formula, symmetry, theory, m_e* [m_e]
Ga3AlSeTe5, #8, r²SCAN, 0.20
MgAg2SiSSe3, Cm, HSE, 0.19